HSE06 gives YGe in Pnma, #62 an electronic density of states near the Fermi level (within about 0.2 eV) of 0.364 states/eV per atom.

r²SCAN gives Zn_Al (site 1 of 2) in Ga3AlN3As in Cm, #8 (1/4 substitution) an a-axis lattice constant of 22.91 angstrom, a unit cell dimension b of 3.299 angstrom, a c lattice constant of 5.866 angstrom, an average nearest-neighbor distance at the 4-coordinate dopant site of 2.102 angstrom and a ΔV/V (per-atom volumes) of -0.089 %.

HSE06 gives Sb_Pb in Na2Pb2S3 in P-1, #2 (1/10 substitution) a calculated largest Eg near the Fermi energy of 1.633 eV and a calculated electronic gap between occupied and empty levels of 0.000 eV.

LDA predicts that the (10-10) surface of LaY2In6 in P6/mmm (14.7 Å film) has an E_vac − EF of 4.31 eV.

r²SCAN predicts that neutral V_As (site 3 of 3) in Al6As5Sb in R3, #146 (48-atom cell, chemical potentials of the pure elements) has an energy of formation of 4.30 eV.

r²SCAN gives a (11-20)-oriented surface of Ag3Cu in R-3m, #166 (5.6 Å thick layer) a calculated energy gap of 0.00 eV.

WC gives neutral V_Ba (site 1 of 2) in Ba3Sc2WO9 in P-3m1, #164 (supercell of 30 atoms) (remark: doubtful: the moment doesn't fit the electron count, so bands are partly filled on this k-mesh) a calculated largest Eg near the Fermi energy of 2.010 eV and a calculated electronic gap between occupied and empty levels of 0.000 eV.

PBEsol predicts that Nb_Al in gamma′-Ni3Al in Pm-3m, #221 (1/8 substitution) has a substitution energy of 0.03 eV.

r2SCAN+SOC gives the (010) surface of ScBiS2 in C2/c (7.3 Å film) (remark: doubtful: it includes the strain energy of another functional's geometry) a surface energy of 0.53 J/m^2.

HISS predicts that neutral V_Pt (site 2 of 4) in WPt9In2 in P4/mmm, #123 (supercell of 24 atoms) has an electronic density of states near the Fermi level (within about 0.4 eV) of 0.299 states/eV per atom.

r2SCAN+SOC gives Hf5Si4 in P63/mcm, #193 an electronic density of states near the Fermi level (within about 0.4 eV) of 0.419 states/eV per atom.

HISS+SOC gives a (010)-oriented surface of Zr2PtGe in P21/m, #11 (5.9 Å thick layer) (remark: doubtful: it includes the strain energy of another functional's geometry) a surface energy of 2.04 J/m^2.

PBEsol gives a (11-20)-oriented surface of KGeO6I in P312, #149 (5.0 Å thick layer) an electron affinity χ of 4.97 eV.

r²SCAN gives Cu2HfS2Se in C2/m an average electron effective mass of 0.79 m₀.

PBEsol gives Cd_Hg in NiHgF6 in R-3, #148 (1/4 substitution) a substitution energy of -2.23 eV.

rVV10 gives Ga_Sn in ordered V3Sn0.5Ge0.5 in Pm-3, #200 (1/4 substitution) an electronic density of states near the Fermi level (within about 0.4 eV) of 1.343 states/eV per atom.

r²SCAN gives neutral In_La in ordered LaPd2In0.5Al1.5 in C222, #21 (supercell of 30 atoms) an electronic density of states near the Fermi level (within about 0.4 eV) of 0.550 states/eV per atom.

HSE06 predicts that PtNi6Zn2 in C2/m, #12 (remark: doubtful: it includes the strain energy of another functional's geometry) has a formation enthalpy of -0.19 eV atom⁻¹.

r²SCAN predicts that AgCuAsO4 in I-4, #82 (remark: doubtful) has a calculated energy gap of 0.53 eV.

r²SCAN predicts that neutral V_Ga in TiNbGaC in P-3m1, #164 (supercell of 32 atoms) has an electronic density of states near the Fermi level (within about 0.4 eV) of 0.408 states/eV per atom.

MACE-MPA-0 (machine-learned potential) gives Cd substituting for Au in AuSb2S2 in P-1 (1 in 6) (remark: doubtful: it includes the strain energy of another functional's geometry) a substitution energy of 0.34 eV.

r2SCAN+SOC predicts that Au_Ag (next to 12 Ag) in PtAg4 in R-3m, #166 (1/28 substitution) (remark: doubtful: it includes the strain energy of another functional's geometry) has a substitution energy of -0.23 eV.

vdW-DF-C09 predicts that a (100) film of Au4Ag5In (about 7 Å thick (on the ordered crystal's own axes), with Li for the outermost Ag) has an E_vac − EF of 3.60 eV.

HISS gives a (110)-oriented surface of PdAgZn2 in Fm-3m, #225 (6.5 Å thick layer) (remark: doubtful: it includes the strain energy of another functional's geometry) a surface energy of 1.07 J/m^2.